Simulation summary

orthorhombic NbVN$_2$ (#44) was studied in PBEsol, where its volume equals 9.6 Å³/atom. cubic Nb$_3$Se (#223) was studied in SevenNet-l3i5 (machine-learned potential), where its volume equals 17.1 Å³/atom. trigonal RaAs$_2$O$_6$ (#162) was studied in HSE06, where its volume equals 13.9 Å³/atom. Within r²SCAN, Y3PS2 (C2/m) is found to have a volume of 21.8 Å³/atom.